Formula & Symmetry & Theory & Result \\
\hline
TiSn₂O₆ & P4₂/mnm, tetragonal & HSE06 with spin-orbit coupling where it matters, over all directions & effective mass of electrons 0.97 m0 \\
Co₃PbSn₅ (100) & C2/m, monoclinic & DFT-r2SCAN & work function φ 4.05 eV \\
Hf₃₆Si₁₇C₁₈Sb & P-6m2, hexagonal & DFT-r2SCAN & modulus of rigidity (G) 113 GPa; modulus of elasticity in tension 277 GPa \\
Pb2Te3 & C2/c & DFT-HSE06 & computed E_gap 0.82 eV \\